With DFT-PBEsol, we obtain for a neutral tantalum-on-niobium antisite (Ta_Nb) in Ta2NbSb in #131 (32 atoms/cell) an electronic density of states near the Fermi level (within about 0.4 eV) of 0.564 states/eV per atom.

With DFT-HSE06, we obtain for a neutral Bi-on-La antisite (next to 2 Bi, 8 La and 2 Sn) in La6SnBi in P4/mmm (32-atom cell) an electronic density of states near the Fermi level (within about 0.4 eV) of 0.957 states/eV per atom.

Calculations on molybdenum incorporated on the platinum sublattice (Mo_Pt) in Cr3Si-type Nb3Pt (1/8 substitution) with DFT-HSE06 yield an electronic density of states near the Fermi level (within about 0.4 eV) of 0.743 states/eV per atom.

Calculations on indium incorporated on the gallium sublattice (In_Ga) in Sc2Ir3Ga in #164 (1/6 substitution) with HISS (remark: doubtful) yield an electronic density of states near the Fermi level (within about 0.4 eV) of 0.054 states/eV per atom.

Calculations on HfZrTi2Si8 in #25 with HSE12 yield an electronic density of states near the Fermi level (within about 0.4 eV) of 0.196 states/eV per atom.

With EV93, we obtain for Ti6PtSn in #200 an electronic density of states near the Fermi level (within about 0.4 eV) of 1.188 states/eV per atom.

Calculations on yttrium incorporated on the platinum sublattice (Y_Pt) in PtCu3 in #221 (1/8 substitution) with r²SCAN+SOC yield an electronic density of states near the Fermi level (within about 0.4 eV) of 0.381 states/eV per atom.

With DFT-HSE06, we obtain for antimony incorporated on the silicon sublattice (Sb_Si) in LuPd2Si in #62 (1/8 substitution) an electronic density of states near the Fermi level (within about 0.4 eV) of 0.285 states/eV per atom.

Calculations on molybdenum incorporated on the titanium sublattice (Mo_Ti) in Ti3AuH3 in #223 (1/12 substitution) with r²SCAN+D3(BJ)-ATM yield an electronic density of states near the Fermi level (within about 0.4 eV) of 0.512 states/eV per atom.

With DFT-r2SCAN, we obtain for a neutral Pd vacancy (next to 6 Ag, 2 Mg and 4 Pd) in MgPd6Ag5 in C2/m (36-atom cell) an electronic density of states near the Fermi level (within about 0.4 eV) of 0.398 states/eV per atom.

With DFT-PBEsol, we obtain for LaAg2Si2 in #139 an electronic density of states near the Fermi level (within about 0.4 eV) of 0.269 states/eV per atom.

Calculations on a neutral zirconium-on-silver antisite (Zr_Ag) in Zr2AuAg in #99 (32 atoms/cell) with HISS yield an electronic density of states near the Fermi level (within about 0.4 eV) of 0.478 states/eV per atom.

Calculations on iodine incorporated on the sulfur sublattice (I_S) (site 1 of 3) in TiPt4S3Se7 in #156 (1/9 substitution) with rev-vdW-DF2 yield an electronic density of states near the Fermi level (within about 0.4 eV) of 0.298 states/eV per atom.

With DFT-HSE06, we obtain for silicon incorporated on the gallium sublattice (Si_Ga) in Ca2Ga2Al5 in #123 (1/8 substitution) an electronic density of states near the Fermi level (within about 0.4 eV) of 0.278 states/eV per atom.

Calculations on niobium incorporated on the silicon sublattice (Nb_Si) in Ni3Si (trinickel silicide) in #221 (1/8 substitution) with DFT-r2SCAN yield an electronic density of states near the Fermi level (within about 0.4 eV) of 0.537 states/eV per atom.

With DFT-PBEsol, we obtain for a neutral missing oxygen atom (V_O) in Mg2Sc6CO in #225 (40 atoms/cell) an electronic density of states near the Fermi level (within about 0.4 eV) of 0.985 states/eV per atom.

With DFT-r2SCAN, we obtain for Sr2Au6Zn3 in #167 an electronic density of states near the Fermi level (within about 0.4 eV) of 0.344 states/eV per atom.

Calculations on a neutral tin-on-hafnium antisite (Sn_Hf) in HfSnS2Te2 in #156 (24 atoms/cell) with rVV10 yield an electronic density of states near the Fermi level (within about 0.4 eV) of 0.401 states/eV per atom.

Calculations on a neutral aluminum-on-arsenic antisite (Al_As) (site 2 of 2) in GaAl2N2As in #1 (24 atoms/cell) with DFT-HSE06 yield an electronic density of states near the Fermi level (within about 0.4 eV) of 0.061 states/eV per atom.

With AM05, we obtain for Ti4GaGe7 in #5 an electronic density of states near the Fermi level (within about 0.4 eV) of 0.295 states/eV per atom.

With BLYP, we obtain for a neutral Cu-on-Cr antisite in CuZnCr4S8 in I-4m2 (28-atom cell) an electronic density of states near the Fermi level (within about 0.4 eV) of 0.397 states/eV per atom, a spin polarization P close to the Fermi level of 63.87 %, a net spin magnetisation per cell of 17.12 Bohr magnetons and a maximum site-projected spin moment of 2.824 Bohr magnetons.

Calculations on Ir2CuAl4 in #166 with HSE12 yield an electronic density of states near the Fermi level (within about 0.4 eV) of 0.188 states/eV per atom.

Calculations on gallium incorporated on the tantalum sublattice (Ga_Ta) (14-fold site) in Ta2Se in #129 (1/16 substitution) with DFT-r2SCAN yield an electronic density of states near the Fermi level (within about 0.4 eV) of 0.526 states/eV per atom.

Calculations on Yb5Au3 in #140 with DFT-PBEsol yield an electronic density of states near the Fermi level (within about 0.4 eV) of 6.546 states/eV per atom.